BaSr₄N₂Se₂ (C2/m) by DFT (PBEsol) → theoretical energy gap 0.72 eV